Simulation summary

Meep, on r2SCAN predicts that MgScZr [I4/mmm] has a WGP extinction ratio at 248 nm of 16.1 dB and a wire-grid polarizer transmittance at 248 nm of 42 %. Meep, on r2SCAN+U with the gap of HSE06 predicts that GaIn3O10Ti2 [P21] has a WGP extinction ratio at 248 nm of 18.1 dB and a wire-grid polarizer transmittance at 248 nm of 51 %. Meep, on r2SCAN with the gap of HSE06 gives AgAsS [Pnma] a WGP extinction ratio at 248 nm of 33.3 dB and a wire-grid polarizer transmittance at 248 nm of 44 %. an index that was given by hand gives GdIrSi3 [I4mm] (gap: HSE06, wavelength: 248, period: 100, width: 30, height: 150) (remark: with an index that was given by hand) a WGP extinction ratio at 248 nm of 25.3 dB, a wire-grid polarizer transmittance at 248 nm of 55 %, an optical constant n of the film at a wavelength of 248 nm of 1.34 and a film extinction coefficient at 248 nm of 2.95. Meep, on r2SCAN gives IrSiY [Pnma] a WGP extinction ratio at 248 nm of 31.8 dB and a wire-grid polarizer transmittance at 248 nm of 44 %. Meep, on r2SCAN+rVV10 gives chalcopyrite CuInTe2 (gap: own, wavelength: 248, period: 100, width: 30, height: 150) a WGP extinction ratio at 248 nm of 32.4 dB and a wire-grid polarizer transmittance at 248 nm of 45 %. Meep, on r2SCAN gives NdCu3Ni4O12 [Im-3] a WGP extinction ratio at 248 nm of 12.3 dB and a wire-grid polarizer transmittance at 248 nm of 38 %. Meep, on r2SCAN+U with the gap of HSE06 predicts that CuMnPO4 [Cmcm] has a WGP extinction ratio at 248 nm of 2.5 dB and a wire-grid polarizer transmittance at 248 nm of 89 %. Meep, on r2SCAN gives MnFe3Si4 [R3] a WGP extinction ratio at 248 nm of 45.1 dB and a wire-grid polarizer transmittance at 248 nm of 37 %. Meep, on r2SCAN predicts that Hf6N2O [P-31m] has a WGP extinction ratio at 248 nm of 31.3 dB and a wire-grid polarizer transmittance at 248 nm of 44 %. Meep, on r2SCAN predicts that Zr3N2 [R-3c] has a WGP extinction ratio at 248 nm of 39.0 dB and a wire-grid polarizer transmittance at 248 nm of 43 %. Meep, on r2SCAN with the gap of HSE06 predicts that GaRuO4 [P21/c] has a WGP extinction ratio at 248 nm of 14.9 dB and a wire-grid polarizer transmittance at 248 nm of 48 %. Meep, on r2SCAN gives Ti6ON [P-31c] a WGP extinction ratio at 248 nm of 26.0 dB and a wire-grid polarizer transmittance at 248 nm of 48 %. Meep, on r2SCAN with the gap of VASP's r2SCAN predicts that CaCrO3 [Pnma] (gap: own, wavelength: 248, period: 100, width: 30, height: 150) has a WGP extinction ratio at 248 nm of 22.9 dB and a wire-grid polarizer transmittance at 248 nm of 45 %. Meep, on r2SCAN predicts that AuSiY [P-62m] has a WGP extinction ratio at 248 nm of 24.2 dB and a wire-grid polarizer transmittance at 248 nm of 45 %. Meep, on r2SCAN+rVV10 with the gap of HSE06 gives CdZnSe2 [Pna21] a WGP extinction ratio at 248 nm of 38.9 dB and a wire-grid polarizer transmittance at 248 nm of 36 %. Meep, on r2SCAN predicts that Co4Fe3Ge [P4/mmm] has a WGP extinction ratio at 248 nm of 20.7 dB and a wire-grid polarizer transmittance at 248 nm of 44 %. Meep, on r2SCAN+rVV10 gives RhAuBi4 [P4/mmm] a WGP extinction ratio at 248 nm of 23.2 dB and a wire-grid polarizer transmittance at 248 nm of 47 %. Meep, on r2SCAN+rVV10 predicts that SSbSc2 [Pnma] has a WGP extinction ratio at 248 nm of 31.5 dB and a wire-grid polarizer transmittance at 248 nm of 44 %. Meep, on PBEsol predicts that B2La5N4O2 [C2/m] (gap: HSE06, wavelength: 248, period: 100, width: 30, height: 150) has a WGP extinction ratio at 248 nm of 27.9 dB and a wire-grid polarizer transmittance at 248 nm of 47 %. Meep, on r2SCAN predicts that AlCo3Fe2 [Cmmm] has a WGP extinction ratio at 248 nm of 20.3 dB and a wire-grid polarizer transmittance at 248 nm of 44 %. Meep, on r2SCAN+rVV10 predicts that Al2Sn2Y3 [Immm] has a WGP extinction ratio at 248 nm of 27.7 dB and a wire-grid polarizer transmittance at 248 nm of 48 %. Meep, on r2SCAN predicts that Al3MnTa2 [P63/mmc] has a WGP extinction ratio at 248 nm of 30.0 dB and a wire-grid polarizer transmittance at 248 nm of 45 %. Meep, on r2SCAN+rVV10 gives NaBa2O [Cmme] a WGP extinction ratio at 248 nm of 3.2 dB and a wire-grid polarizer transmittance at 248 nm of 39 %. Meep, on r2SCAN+rVV10 gives Ag3GeTe4 [I-42m] a WGP extinction ratio at 248 nm of 36.7 dB and a wire-grid polarizer transmittance at 248 nm of 43 %. Meep, on r2SCAN predicts that rock-salt NZr has a WGP extinction ratio at 248 nm of 17.7 dB and a wire-grid polarizer transmittance at 248 nm of 56 %. Meep, on r2SCAN predicts that Th6Mn23-type Fe23Y6 has a WGP extinction ratio at 248 nm of 21.2 dB and a wire-grid polarizer transmittance at 248 nm of 44 %. Meep, on r2SCAN with the gap of HSE06 predicts that Mn3TeO6 [R-3] has a WGP extinction ratio at 248 nm of 3.8 dB and a wire-grid polarizer transmittance at 248 nm of 85 %. Meep, on r2SCAN predicts that AuPd2 [Immm] has a WGP extinction ratio at 248 nm of 17.5 dB and a wire-grid polarizer transmittance at 248 nm of 41 %. Meep, on r2SCAN predicts that Lu2PdSi3 [Pmm2] has a WGP extinction ratio at 248 nm of 28.6 dB and a wire-grid polarizer transmittance at 248 nm of 47 %. Meep, on r2SCAN with the gap of HSE06 gives ordered PbTe0.5S0.5 [R-3m] a WGP extinction ratio at 248 nm of 18.4 dB and a wire-grid polarizer transmittance at 248 nm of 48 %. Meep, on r2SCAN gives Ge2N2Sr3 [P21/m] a WGP extinction ratio at 248 nm of 20.9 dB and a wire-grid polarizer transmittance at 248 nm of 44 %.